r2SCAN+rVV10 gives wurtzite GaN with Ca on 6.25% of the cation sites and compensating vacancies on 2.08% of the N sites (stress-free, one quasi-random Ga45Ca3N47 cell) (remark: not checked against measurements) an electromechanical coupling kt² of 3.4 %.

r2SCAN+rVV10 predicts that wurtzite GaN with 6.25% Mg and 2.08% W on the cation sublattice (unstressed, disorder represented by a single Ga₄₄Mg₃WN₄₈ quasirandom cell) (remark: not checked against measurements) has an electromechanical coupling kt² of 2.0 %.

LDA predicts that wurtzite GaN with Lu on 25% of the cation sites (stress-free, one quasi-random Ga36Lu12N48 cell) (remark: not checked against measurements) has an electromechanical coupling kt² of 7.7 %.

PBEsol gives wurtzite AlN with 12.5% Ca and 12.5% Sn on the cation sublattice (unstressed, disorder represented by a single Al₃₆Ca₆Sn₆N₄₈ quasirandom cell) (remark: the same calculation in r2SCAN+rVV10 missed its lab check) an electromechanical coupling kt² of 8.4 %.

r2SCAN gives wurtzite AlN with 33.3% Dy on the cation sublattice (unstressed, disorder represented by a single Al₃₂Dy₁₆N₄₈ quasirandom cell) (remark: the same calculation in r2SCAN+rVV10 missed its lab check) an electromechanical coupling kt² of 11.4 %.

PBEsol predicts that wurtzite GaN with 33.3% Sc on the cation sublattice (film orientation (0001), +1% biaxial strain, Ga₃₂Sc₁₆N₄₈ simulation cell, one quasi-random structure) (remark: not checked against measurements) has an electromechanical coupling kt² of 14.3 %.

r2SCAN+rVV10 gives wurtzite Al0.83Sc0.17N with Y on 16.7% of the cation sites (stress-free, one quasi-random Al32Sc8Y8N48 cell) (remark: this method missed its lab check) an electromechanical coupling kt² of 16.4 %.

HSE06 predicts that wurtzite ZnO doped with Li on 8.33% of cation sites and charge-compensated by vacancies on 4.17% of the O sites (unstressed, disorder represented by a single Zn₄₄Li₄O₄₆ quasirandom cell) (remark: not checked against measurements) has an electromechanical coupling kt² of 8.2 %.

r2SCAN gives wurtzite AlN with 4.17% Ca and 4.17% Ti on the cation sublattice (unstressed, disorder represented by a single Al₄₄Ca₂Ti₂N₄₈ quasirandom cell) (remark: the same calculation in r2SCAN+rVV10 missed its lab check) an electromechanical coupling kt² of 7.6 %.

r2SCAN gives wurtzite AlN with 25% Mg and 12.5% Ta on the cation sublattice (film orientation (0001), +3% biaxial strain, Al₃₀Mg₁₂Ta₆N₄₈ simulation cell, one quasi-random structure) (remark: the same calculation in r2SCAN+rVV10 missed its lab check; functionals disagree widely) an electromechanical coupling kt² of 38.4 %.

HSE06 predicts that wurtzite ZnO with 25% Li and 25% Sc on the cation sublattice (unstressed, disorder represented by a single Zn₂₄Li₁₂Sc₁₂O₄₈ quasirandom cell) (remark: not checked against measurements) has an electromechanical coupling kt² of 33.2 %.

r2SCAN+rVV10 predicts that wurtzite Al₀.₆₇Sc₀.₃₃N with 16.7% Y on the cation sublattice (unstressed, disorder represented by a single Al₂₄Sc₁₆Y₈N₄₈ quasirandom cell) (remark: this method missed its lab check) has an electromechanical coupling kt² of 26.9 %.

r2SCAN predicts that wurtzite AlN with 16.7% Mg and 16.7% Si on the cation sublattice (film orientation (0001), +3% biaxial strain, Al₃₂Mg₈Si₈N₄₈ simulation cell, one quasi-random structure) (remark: the same calculation in r2SCAN+rVV10 missed its lab check) has an electromechanical coupling kt² of 14.8 %.

PBEsol gives (Mg, Hf)-codoped wurtzite AlN (12.5% and 12.5% of cation sites, respectively) with consecutive basal planes filled in turn by the dopants (supercell of Al₃₆Mg₆Hf₆N₄₈, σij = 0 for all components) (remark: the same calculation in r2SCAN+rVV10 missed its lab check) an electromechanical coupling kt² of 6.5 %.

r2SCAN+rVV10 predicts that wurtzite AlN with In on 8.33% of the cation sites, with the dopants filling whole columns along c (stress-free, Al44In4N48 cell) (remark: this method missed its lab check) has an electromechanical coupling kt² of 6.1 %.

r2SCAN gives wurtzite AlN with 16.7% Mg and 8.33% Ta on the cation sublattice (film orientation (0001), -3% biaxial strain, Al₃₆Mg₈Ta₄N₄₈ simulation cell, one quasi-random structure) (remark: the same calculation in r2SCAN+rVV10 missed its lab check) an electromechanical coupling kt² of 3.7 %.

r2SCAN predicts that wurtzite Al₀.₇₅Sc₀.₂₅N with 2.08% Lu on the cation sublattice (unstressed, disorder represented by a single Al₃₅Sc₁₂LuN₄₈ quasirandom cell) (remark: the same calculation in r2SCAN+rVV10 missed its lab check) has an electromechanical coupling kt² of 15.0 %.

HSE06 gives wurtzite Al0.83Sc0.17N with Ga on 8.33% of the cation sites (stress-free, one quasi-random Al36Sc8Ga4N48 cell) (remark: the same calculation in r2SCAN+rVV10 missed its lab check) an electromechanical coupling kt² of 11.3 %.

r2SCAN+rVV10 predicts that wurtzite ZnO with 4.17% Mg on the cation sublattice (unstressed, disorder represented by a single Zn₄₆Mg₂O₄₈ quasirandom cell) (remark: not checked against measurements) has an electromechanical coupling kt² of 9.0 %.

LDA predicts that wurtzite AlN with 8.33% Be and 8.33% Hf on the cation sublattice (unstressed, disorder represented by a single Al₄₀Be₄Hf₄N₄₈ quasirandom cell) (remark: the same calculation in r2SCAN+rVV10 missed its lab check) has an electromechanical coupling kt² of 12.3 %.

PBEsol predicts that wurtzite GaN with 8.33% La on the cation sublattice (film orientation (0001), -1% biaxial strain, Ga₄₄La₄N₄₈ simulation cell, one quasi-random structure) (remark: not checked against measurements) has an electromechanical coupling kt² of 1.6 %.

PBEsol predicts that wurtzite AlN with 12.5% Mg and 4.17% Mo on the cation sublattice (unstressed, disorder represented by a single Al₄₀Mg₆Mo₂N₄₈ quasirandom cell) (remark: the same calculation in r2SCAN+rVV10 missed its lab check) has an electromechanical coupling kt² of 11.7 %.

PBEsol gives w-Al₀.₇₅Sc₀.₂₅N with 6.25% Hf and 2.08% compensating vacancies on the cation sublattice (film orientation (0001), -1% biaxial strain, Al₃₂Sc₁₂Hf₃N₄₈ simulation cell, one quasi-random structure) (remark: the same calculation in r2SCAN+rVV10 missed its lab check) an electromechanical coupling kt² of 20.4 %.

r2SCAN+rVV10 predicts that wurtzite AlN with Ca on 16.7% of the cation sites and Ti on 16.7% of the cation sites (stress-free, one quasi-random Al32Ca8Ti8N48 cell) (remark: this method missed its lab check) has an electromechanical coupling kt² of 7.5 %.